First-principles data

At the optB88-vdW level, ZrTa2N3 in I4/mmm, no. 139 (remark: doubtful: it includes the strain energy of another functional's geometry) shows a formation enthalpy of -1.3 eV per atom.

At the DFT-PBE level, PbCdTe2 in R3m, no. 160 shows a formation enthalpy of -0.3 eV per atom.

According to DFT-PBE, AuBiTe2 in P3m1, no. 156 has a formation enthalpy of 0.0 eV per atom.

According to MACE-MPA-0 (machine-learned potential), In2Al3NAs4 in Cm, no. 8 has a formation enthalpy of -0.3 eV per atom.

At the DFT (LDA) level, Au2Ge in P63/mmc (remark: doubtful: it includes the strain energy of another functional's geometry) shows a formation enthalpy of 0.1 eV per atom.

At the DFT-PBE level, TaCoB in Pmmn, no. 59 shows a formation enthalpy of -0.6 eV per atom.

According to MACE-MPA-0 (machine-learned potential), Ca3SnSe4 in Pmmm, no. 47 has a formation enthalpy of -1.6 eV per atom.

At the SevenNet-l3i5 (machine-learned potential) level, PbZrO3 in Amm2, no. 38 shows a formation enthalpy of -2.4 eV per atom.

According to DFT-PBE, Ta2O5 in I4/mmm has a formation enthalpy of -2.7 eV per atom. In the lab, Ta2O5 (phase not stated) shows a formation enthalpy of -486 kcal/mol (298 K).

At the DFT-PBE level, SbP5As6 in Cm shows a formation enthalpy of 0.1 eV per atom.

According to rev-vdW-DF2, W3TaS2Se6 in P3m1 has a formation enthalpy of -0.7 eV per atom.

At the r2SCAN+D3(BJ) level, Mg2Cl3Br in P3m1, no. 156 shows a formation enthalpy of -2.1 eV per atom.